Calculated properties

r²SCAN predicts that Co1 Mn6 Rh1 in P4/mmm, No. 123 has a shortest Mn–Co distance of 2.58 Å, a Mn–Mn nearest-neighbor distance of 2.58 Å and a shortest Mn–Rh distance of 2.68 Å.

r²SCAN predicts that Ag1 Ca1 Mg1 Sr1 in F-43m, No. 216 has a colour parameter L* of 75, a colour parameter a* of 5, a yellowness (b*) of -5 and a CIELAB chroma of 7.

r²SCAN gives Ni14 Sc1 Ti1 in P4/mmm, No. 123 a volume of 11.2 Å³/atom.

r2SCAN shifted to the HSE06 gap predicts that ordered Cs0.75Na0.25O2 in I-42m, No. 121 has a refractive index for 589 nm light polarised normal to the c axis of 1.57 and a refractive index nc at 589 nm of 1.60.

r²SCAN predicts that Ir3 Pd1 Sc4 in P4/mmm, No. 123 has a volume of 16.9 Å³/atom.

r²SCAN predicts that Ba5RhAg2O in Cmc21 has a formation enthalpy of -0.76 eV/atom.

r2SCAN+rVV10 gives (SeBr3)(IBr2) in P-1 a formation enthalpy of -0.10 eV/atom.

r²SCAN gives B4 Mn1 Sm1 in Pbam, No. 55 (remark: metallic, and in good metals electrons carry most of the heat) a bulk-to-shear modulus ratio of 0.99, a speed of longitudinal sound waves of 7.87 km s⁻¹, a transverse acoustic velocity of 5.16 km s⁻¹, an average speed of sound of 5.66 km s⁻¹, a θ_Debye of 777 K and a minimal lattice thermal conductivity (k_min) of 2.2 W/(m·K).

r2SCAN + SOC gives Co1 Ga1 Mn1 Pt1 in F-43m, No. 216 a spin-only magnetisation of 1.11 T.

r2SCAN shifted to the HSE06 gap + SOC gives Al1 Mg3 Sb3 in Pnma, No. 62 a refractive index na at 589 nm of 5.07, a b-axis refractive index at 589 nm of 4.77 and a refractive index nc at 589 nm of 5.09.

r²SCAN predicts that Ga4Al3 in C2/m has a formation enthalpy of 0.12 eV/atom.

r²SCAN gives Cr2 N1 Pt1 V1 in P4/mmm, No. 123 a density of states at the Fermi level of 0.56 per eV per atom.